Computed values

Crystal	Space group	Case	Functional	Near-Fermi-level density of states (DOS, window half-width ≈ 0.4 eV) [states/eV per atom]
NbReSi	P31m, no. 157	Ge_Si defect (6-fold site), 1 in every 9 substituted	AM05	0.515